Within HSE06, a nearest-neighbor Nb(Hf)–H(i) pair in monoclinic HfO2 [P21/c] (net spin 0 μB at charge +2 and 1 μB at charge +1, in a metastable form at charge +1) (remark: the pair isn't bound at some charges) is found to have a mass-weighted displacement ΔQ between the charge states (+2/+1) of 1.32 amu^½ Å and a largest displacement of an atom between the charge states (+2/+1) of 0.11 Å.